First-principles data

crystal, space group, case, functional, result
Cr₅NiTe₈ (chromium nickel telluride), #10, -0.5% biaxial strain in the (001) plane, DFT-PBEsol, a 6.711 Å; unit-cell edge length b 3.872 Å; c 11.80 Å; mass density 7.255 g/cc; average nearest-neighbor distance 2.659 Å; minimum distance from Ni to its nearest neighbors 2.639 Å
Au₂ClF₃, #5, C2 order with 38% unlike pairs, rVV10, mean atomic volume 18.7 Å³ per atom